crystal & space group & case & theory & remark & result \\
\hline
ScW & P4/nmm & (001) surface, 7.5 Å film & SOGGA & - & density of states within about 0.2 eV of the Fermi level 0.821 states/eV per atom \\
AgCa$_5$ & C2/m, no. 12 & neutral Ag-site vacancy, 36-atom cell, Ca-rich & r2SCAN+SOC & doubtful: it includes the strain energy of another functional's geometry & defect formation energy 0.39 eV \\
SnGe4O9 & C2 & neutral Cu interstitial, 28-atom cell & r²SCAN & - & net spin moment of the cell 0.999 μB; largest spin moment on one atom 0.180 μB \\
Ag$_3$Pd & Pmmn, no. 59 & neutral antisite Pd on the Ag sublattice (site 2 of 2), 32-atom cell, Pd-rich & PET-OMat-S (machine-learned potential) & - & defect formation energy -0.09 eV \\